We ran PET-OMat-S (machine-learned potential) on a NiIn2(100) slab [Fddd] (7.9 Å film) and found that its surface energy is 0.68 J/m2. We ran PBEsol on a SrCuBiS3(001) slab [P2_1/m] (8.4 Å film) and found that its surface energy is 0.35 J/m2. When the (10-10) surface of MnFeAs [P-62m] (5.4 Å film) is calculated with r2SCAN+rVV10 (remark: doubtful: it includes the strain energy of another functional's geometry), the surface energy is 1.62 J/m2. When the (11-20) surface of Au3Zn [P-6m2] (7.3 Å film) is calculated with HSE06 (remark: doubtful: it includes the strain energy of another functional's geometry), the surface energy is 0.95 J/m2. We ran r2SCAN on a PtAu4Ag(110) slab [Cmc2_1] (8.4 Å film) and found that its surface energy is 1.13 J/m2. We ran LAK on an YO2(010) slab [C2/m] (3.7 Å film) (remark: doubtful: it includes the strain energy of another functional's geometry) and found that its surface energy is 1.41 J/m2. When a Nb4VSn2(0001) slab [R-3m] (13.1 Å film) is calculated with r2SCAN, the surface energy is 2.63 J/m2. When an AuNiSb(110) slab [F-43m] (4.2 Å film) is calculated with MS-B86bl (remark: doubtful: it includes the strain energy of another functional's geometry), the surface energy is 0.94 J/m2. When a CrRu3(11-20) slab [P-6m2] (8.0 Å film) is calculated with r2SCAN, the surface energy is 3.10 J/m2. When a MgAu8Al2(001) slab [C2/m] (12.4 Å film) is calculated with WC (remark: doubtful: it includes the strain energy of another functional's geometry), the surface energy is 1.43 J/m2. When the (010) surface of NiAs-type IrSn [P63/mmc] (10.3 Å film) is calculated with HSE06 (remark: doubtful: it includes the strain energy of another functional's geometry), the surface energy is 1.33 J/m2. When a BaPdZn2(110) slab [Cmcm] (11.8 Å film) is calculated with HSE06 (remark: doubtful: it includes the strain energy of another functional's geometry), the surface energy is 0.74 J/m2. We ran r2SCAN on the (10-10) surface of Ti6N2O [P-31m] (17.8 Å film) and found that its surface energy is 2.81 J/m2. When a Sc4Rh2CuZn(10-10) slab [R-3m] (6.6 Å film) is calculated with r2SCAN+rVV10 (remark: doubtful: it includes the strain energy of another functional's geometry), the surface energy is 1.81 J/m2. We ran r2SCAN on an ordered Ge0.5Si0.5O2(010) slab [Cmmm] (15.3 Å film) and found that its surface energy is 1.28 J/m2. We ran r2SCAN+rVV10 on the (100) surface of TiVC [I-4m2] (4.1 Å film) and found that its surface energy is 2.31 J/m2.